Calculations on a neutral O monovacancy (site 2 of 2) in CuNi2GeO6 (R3) (cell size N_atoms = 40) with PBEsol+DMFT yield a largest long-lived d-shell local moment in the paramagnetic state of 1.726 μ_B and a highest instantaneous on-site magnetic moment of the d electrons of 1.821 μ_B.
Calculations on NbAu2 (P6/mmm) with PBEsol+DMFT yield a largest long-lived d-shell local moment in the paramagnetic state of 0.123 μ_B, a highest instantaneous on-site magnetic moment of the d electrons of 1.776 μ_B and a quasi-particle mass in units of the bare band mass of 1.121.
Calculations on Nb11CuO12 (I4/mmm) with PBEsol+DMFT yield a largest long-lived d-shell local moment in the paramagnetic state of 0.102 μ_B and a highest instantaneous on-site magnetic moment of the d electrons of 1.578 μ_B.
With PBEsol+DMFT, we obtain for a neutral interstitial H atom in AgCuO2 (P6_3/mmc) (cell size N_atoms = 32) a largest long-lived d-shell local moment in the paramagnetic state of 0.706 μ_B and a highest instantaneous on-site magnetic moment of the d electrons of 1.031 μ_B.
With PBEsol+DMFT, we obtain for MnCo2Sn (Fm-3m) a largest long-lived d-shell local moment in the paramagnetic state of 3.561 μ_B and a highest instantaneous on-site magnetic moment of the d electrons of 3.709 μ_B.
With PBEsol+DMFT, we obtain for K2MnHgCl6 (P-1) (remark: not the ground state) a largest long-lived d-shell local moment in the paramagnetic state of 4.834 μ_B and a highest instantaneous on-site magnetic moment of the d electrons of 4.851 μ_B.
Calculations on CoPt7 (Fm-3m) with PBEsol+DMFT yield a largest long-lived d-shell local moment in the paramagnetic state of 1.912 μ_B and a highest instantaneous on-site magnetic moment of the d electrons of 2.019 μ_B.
With PBEsol+DMFT, we obtain for V2MnSi6 (C222) a largest long-lived d-shell local moment in the paramagnetic state of 0.438 μ_B, a highest instantaneous on-site magnetic moment of the d electrons of 1.898 μ_B and a quasi-particle mass in units of the bare band mass of 1.358.
Calculations on Mg substituting for Ge in MnCo2Ge (Fm-3m) (1 in 8) with PBEsol+DMFT yield a largest long-lived d-shell local moment in the paramagnetic state of 3.359 μ_B and a highest instantaneous on-site magnetic moment of the d electrons of 3.546 μ_B.
With PBEsol+DMFT, we obtain for TaNbCu3Al3 (P4mm) a largest long-lived d-shell local moment in the paramagnetic state of 0.248 μ_B and a highest instantaneous on-site magnetic moment of the d electrons of 1.811 μ_B.
With PBEsol+DMFT, we obtain for MoAl (P4/nmm) a largest long-lived d-shell local moment in the paramagnetic state of 0.073 μ_B, a highest instantaneous on-site magnetic moment of the d electrons of 1.738 μ_B and a quasi-particle mass in units of the bare band mass of 1.084.
Calculations on La2RhNiB2N2 (P-4m2) with PBEsol+DMFT yield a largest long-lived d-shell local moment in the paramagnetic state of 0.063 μ_B and a highest instantaneous on-site magnetic moment of the d electrons of 1.222 μ_B.